Calculations on a tetragonal InGaAs2(100) [zincblende (110)]/tetragonal AlInP2(112) [zincblende (110)] junction, coincidence cell 4 with r2SCAN+rVV10 with HSE06 band edges (remark: not checked against measurements) yield a valence band offset (InGaAs2 relative to AlInP2) of 0.85 eV and a conduction band offset (InGaAs2 relative to AlInP2) of -0.78 eV.